1. amorphous In-Ga-Zn oxide (In:Ga:Zn = 2:2:1), O atom (bonded to 3 In and 1 Ga at 2.00 to 2.46 Å), defect-free, quenched sample 2: HSE06 on r²SCAN geometries (remark: such values missed their lab check; a learned potential made the glass) ¹⁷O NMR quadrupolar coupling parameter C_Q 3.22 MHz
2. low-density a-InGaZnO4 model with ρ = 5.53 g·cm⁻³, O atom (bonded to 3 In and 1 Zn; 3.76 Å from the defect) at an O vacancy holding one H (charge -1; as H on metal; the missing O was bonded to 3 In and 1 Zn; nearest metals In at 1.7 Å, Zn at 2.0 Å, In at 2.5 Å, In at 2.7 Å and In at 2.8 Å): HSE06 on r²SCAN geometries (remark: such values missed their lab check; a learned potential made the glass; it may ionize in a larger cell; metals trap two of the electrons, and in HSE06 such forms are almost never as stable as charge +1) ¹⁷O NMR quadrupolar coupling parameter C_Q -2.47 MHz
3. amorphous In-Ga-Zn oxide (In:Ga:Zn = 3:1:2), O atom (bonded to 2 In and 2 Zn; to 3 In and 1 Zn without the defect; 2.02 Å from the defect) at an O vacancy (charge +2; the missing O was bonded to 2 In and 2 Zn; nearest metals Zn at 2.1 Å, In at 2.4 Å, In at 2.5 Å, Zn at 2.5 Å and In at 3.2 Å): HSE06 on r²SCAN geometries (remark: such values missed their lab check; a learned potential made the glass) ¹⁷O NMR quadrupolar coupling parameter C_Q 2.23 MHz
4. a-In-Zn-O (cation ratio In:Zn = 5:1), O atom (bonded to 3 In and 1 Zn; 3.26 Å from the defect) at an O vacancy holding two H (charge +2; as one H on metal and a hydroxyl; the missing O was bonded to 4 In and 1 Zn; nearest metals Zn at 2.0 Å, In at 2.3 Å, In at 2.6 Å, In at 2.7 Å and In at 2.8 Å): LAK on r²SCAN geometries (remark: such values missed their lab check; a learned potential made the glass; the sign means little, as η is near 1) ¹⁷O NMR quadrupolar coupling parameter C_Q -1.52 MHz